Simulation summary

Q: What does WC give for BiO6Sr2Ta (space group No. 38) (+1% (010) biaxial strain)?
A: The E(ε) − E(0) is 0.974 meV per atom and the average in-plane stress (σxx + σyy)/2 (tensile > 0) is 0.918 GPa.

Q: What does rigid-ion Morse (force field) give for TiSiO4 (titanium orthosilicate) (space group No. 3) (+1% (010) biaxial strain)?
A: The E(ε) − E(0) is 0.622 meV per atom and the average in-plane stress (σxx + σyy)/2 (tensile > 0) is 0.639 GPa.

Q: What does PET-OMAD-S+D3(BJ) (machine-learned potential) give for SSeSn (space group No. 12) (-0.5% [010] uniaxial strain)?
A: The E(ε) − E(0) is 0.166 meV per atom and the applied uniaxial stress (σ > 0 for tension) is -0.471 GPa.

Task: estimate the PET-OMat-S (machine-learned potential) result for TiSi5C6 (space group P3m1) (-0.5% uniaxial strain along [11-20]).
Answer: E(ε) − E(0) 0.334 meV per atom and applied uniaxial stress (σ > 0 for tension) -1.969 GPa

Q: What does PET-MAD-S 1.6 (machine-learned potential) give for cubic aluminum nitride (space group No. 216) ((111) in-plane biaxial strain of +2.25%, no out-of-plane cell relaxation)?
A: The E(ε) − E(0) is 15.88 meV per atom and the average in-plane stress (σxx + σyy)/2 (tensile > 0) is 10.40 GPa.

Q: What does SevenNet-l3i5 (machine-learned potential) give for MnS (space group P63/mmc) (+1.12% shear strain between [1-100] and [0001])?
A: The E(ε) − E(0) is 0.189 meV per atom and the τ is 0.320 GPa.

Task: estimate the GGA-PBEsol result for ScAlO3 (scandium aluminate) (space group No. 8) (+1.5% (100) biaxial strain).
Answer: E(ε) − E(0) 3.066 meV per atom and average in-plane stress (σxx + σyy)/2 (tensile > 0) 3.086 GPa

Q: What does SevenNet-l3i5+D3(BJ) (machine-learned potential) give for Al2PAs (space group R3m) (-0.75% uniaxial strain along [11-20])?
A: The E(ε) − E(0) is 0.380 meV per atom and the applied uniaxial stress (σ > 0 for tension) is -0.759 GPa.